Calculations on a Ga atom (neighbours O at 1.78, 1.79, 1.83 and 1.93 Å; nearest metal In at 3.02 Å; 2.43 Å from the defect) at interstitial H (charge +1; as a hydroxyl; nearest metals Ga at 2.2 Å, Ga at 2.4 Å, Ga at 2.7 Å, Ga at 2.7 Å and Ga at 2.8 Å) in In-Ga-O in the amorphous phase (In:Ga at. ratio 1:2) with HSE06 ΔSCF on r2SCAN geometries (remark: not checked against measurements; a learned potential made the glass; includes a lasting rearrangement of the glass; without the cell's charged background, about 0.2 eV higher per unit of positive charge) yield a ΔEB(Ga 2p) with respect to the pristine-film Ga average of 0.04 eV.

Calculations on a Ga atom (with a share of the trapped electrons; neighbours O at 1.83, 1.85 and 1.94 Å; nearest metal In at 2.57 Å; 1.59 Å from the defect) at an O vacancy (charge 0; the missing O was bonded to 1 In and 2 Ga; nearest metals In at 1.3 Å, Ga at 1.6 Å, In at 3.5 Å, Ga at 3.5 Å and Ga at 3.5 Å) in In-Ga-O in the amorphous phase (In:Ga at. ratio 1:1) with LAK ΔSCF on r2SCAN geometries (remark: not checked against measurements; a learned potential made the glass; includes a lasting rearrangement of the glass) yield a ΔEB(Ga 2p) with respect to the pristine-film Ga average of -0.35 eV.

With HSE06 ΔSCF on r2SCAN geometries, we obtain for a Ga atom (neighbours O at 1.82, 1.83 and 1.84 Å; H at 1.59 Å; nearest metal In at 2.84 Å; 1.59 Å from the defect) at an O vacancy holding one H (charge +1; as H on metal; the missing O was bonded to 2 In, 1 Ga and 1 Zn; nearest metals Ga at 1.8 Å, Zn at 2.3 Å, In at 2.6 Å, In at 2.9 Å and In at 3.1 Å) in amorphous indium gallium zinc oxide with an atomic ratio of In:Ga:Zn = 3:1:1 (remark: not checked against measurements; a learned potential made the glass; without the cell's charged background, about 0.2 eV higher per unit of positive charge) a ΔEB(Ga 2p) with respect to the pristine-film Ga average of -0.18 eV.

Calculations on a Ga atom (neighbours O at 1.86, 1.87 and 1.88 Å; H at 1.58 Å; nearest metal Ga at 3.03 Å; 1.58 Å from the defect) at an O vacancy holding one H (charge -1; as H on metal; the missing O was bonded to 1 In and 2 Ga; nearest metals Ga at 1.8 Å, Ga at 2.0 Å, In at 2.5 Å, Zn at 3.3 Å and Ga at 3.4 Å) in amorphous In-Ga-Zn oxide (In:Ga:Zn = 1:4:1) with HSE06 ΔSCF on r2SCAN geometries (remark: not checked against measurements; a learned potential made the glass; it may ionize in a larger cell; metals trap two of the electrons, and in HSE06 such forms are almost never as stable as charge +1; without the cell's charged background, about 0.2 eV higher per unit of positive charge) yield a ΔEB(Ga 2p) with respect to the pristine-film Ga average of 0.14 eV.

Calculations on a Ga atom (with a share of the trapped electrons; neighbours O at 1.89, 1.90 and 1.99 Å; nearest metal Zn at 2.43 Å; 3.12 Å from the defect) at interstitial H (charge -1; as a hydroxyl; nearest metals Ga at 2.4 Å, Zn at 2.7 Å, Ga at 2.8 Å, Ga at 3.0 Å and Ga at 3.0 Å) in Ga-Zn-O in the amorphous phase (Ga:Zn at. ratio 2:1) with LAK ΔSCF on r2SCAN geometries (remark: not checked against measurements; a learned potential made the glass; metals trap two of the electrons; without the cell's charged background, about 0.2 eV higher per unit of positive charge) yield a ΔEB(Ga 2p) with respect to the pristine-film Ga average of -0.70 eV.

Calculations on a Ga atom (with a share of the trapped electrons; neighbours O at 1.91, 1.92 and 1.95 Å; nearest metal In at 2.66 Å; 1.57 Å from the defect) at an O vacancy holding one H (charge -1; as H on metal; the missing O was bonded to 1 In and 2 Ga; nearest metals Ga at 1.6 Å, In at 1.7 Å, Ga at 2.2 Å, Ga at 3.3 Å and In at 3.4 Å) in In-Ga-O in the amorphous phase (In:Ga at. ratio 1:5) with r2SCAN ΔSCF (remark: not checked against measurements; a learned potential made the glass; metals trap two of the electrons, and in HSE06 such forms are almost never as stable as charge +1; includes a lasting rearrangement of the glass; without the cell's charged background, about 0.2 eV higher per unit of positive charge) yield a ΔEB(Ga 2p) with respect to the pristine-film Ga average of -0.46 eV.

With HSE06 ΔSCF, we obtain for a Ga atom (bonded to 3 N at 1.86 to 1.87 Å; 2.4 Å from the defect's centre; 0.8 Å into the Al0.25Ga0.75N from the interface at the N face (000-1) of GaN) at an N vacancy (charge +3; 1.6 Å into the Al0.25Ga0.75N from the interface at the N face (000-1) of GaN) in a stack of epitaxial Al0.25Ga0.75N constrained to the in-plane lattice of its GaN(0001) substrate (remark: atoms' shifts narrowly missed their lab check; one small model of the interface; the alloy is an ordered stand-in; includes this model's interface dipole) a Ga 2p core-level shift relative to the mean binding energy inside defect-free GaN of 1.95 eV.

With PBEsol ΔSCF on HSE06 geometries, we obtain for a Ga atom (bonded to 4 O at 1.82 to 1.90 Å; 3.4 Å from the defect's centre; 1.2 Å into the amorphous InGaZnO4 from the interface) at an O vacancy with added H (charge +3; 0.4 Å into the amorphous InGaZnO4 from the interface) in a stack of amorphous Al2O3 film on amorphous InGaZnO4 (remark: atoms' shifts narrowly missed their lab check; one small model of the interface; includes a wider rearrangement of the stack; an unsure alignment; atoms move off their sites; the passivant doesn't stay bonded at the defect) a gallium 2p binding energy minus its average over the interior of the amorphous InGaZnO4 lacking the defect of 0.93 eV, a Ga 2p initial-state shift with respect to the average binding energy in the interior of the amorphous InGaZnO4 without the defect of 0.90 eV and a ΔBE(Ga 2p), final-state component, w.r.t. avg. BE inside defect-free a-InGaZnO4 of 0.03 eV.

Calculations on a Ga atom (bonded to 5 O at 1.83 to 2.17 Å; 3.6 Å from the defect's centre; 0.2 Å into the β-Ga2O3 from the interface) at interstitial H (charge +1; 0.5 Å into the amorphous Al2O3 from the interface) in a stack of non-crystalline Al2O3 on the (-201) plane of beta-phase Ga2O3 with r2SCAN ΔSCF on HSE06 geometries (remark: atoms' shifts narrowly missed their lab check; one small model of the interface; the glass has partly ordered) yield a Ga 2p binding energy shift with respect to the same atom without the defect of 0.32 eV.

With PBEsol ΔSCF on r2SCAN geometries, we obtain for the vacancy–Ga complex (v_{In}–Ga_{In}) in bixbyite indium oxide (charge -1, on the In site with 6 O at 2.13 to 2.23 Å, atom: Ga with 5 O at 1.88 to 2.12 Å, part of the defect) (remark: such values missed their lab check, which had only other elements) a Ga 2p core-level binding energy shift relative to substitutional Ga on the In site in charge state 0 of -0.34 eV.